{"formula": "MoPd8", "sg": "I4/mmm", "xc": "HSE06 hybrid DFT", "density of states within about 0.4 eV of the Fermi level [states/eV per atom]": 0.554}